First-principles data

Q: What does HSE06-D3(BJ)//r2SCAN+rVV10 give for the etch step (*N)2(*NH)Si(OH) + HCOOH(g) → (*N)(*NH)Si(OCHO)(OH) + *NH (HCOOH breaking the Si-N back bond (to *N)) on (0001)-oriented β-Si₃N₄ covered by NH₂ and NH species at respective areal densities of 6.0 and 6.0 per nm² (cell area 1.50 nm²)?
A: The calculated gap of the thin slab with its surface states (before the step) is 4.39 eV, the highest occupied level of the slab (before the step, relative to vacuum) is -5.08 eV, the lowest unoccupied level of the slab (before the step, relative to vacuum) is -0.69 eV and the calculated gap of the thin slab with its surface states (with the products adsorbed) is 4.44 eV.

Task: estimate the ωB97M-V//ωB97X-D3(BJ) result for gaseous CoOBr2 (name: dibromooxocobalt) (remark: not checked against measurements; unsure, as CCSD(T) disagrees).
Answer: adiabatic ionization energy (the cation is rearranged) 9.05 eV

Task: estimate the DFT-PBEsol result for C (space group Fd-3m) (in shear on (001) along [100], other stresses relaxed).
Answer: true shear stress (at 1.4% shear strain) 8.05 GPa, true shear stress (at 3.5% shear strain) 20.0 GPa, true shear stress (at 7% shear strain) 39.7 GPa, true shear stress (at 10.5% shear strain) 58.5 GPa, true shear stress (at 14% shear strain) 76.1 GPa and true shear stress (at 17.5% shear strain) 92.2 GPa

Task: estimate the r2SCAN ΔSCF on r2SCAN+rVV10 geometries result for a C atom (bonded to O and Mo; one of 5 alike) of intact adsorbed Mo(CO)6 on hydroxylated monoclinic HfO₂(-111) surface (2.3 terminal OH/nm², 2.3 bridging OH/nm²) (0.76 nm⁻² coverage) (remark: its lab check passed, but had no case like this; a bond of the surface opens).
Answer: core-level C 1s binding energy (from the vacuum level of the adsorbate-free surface, calibrated to one measured line) 291.66 eV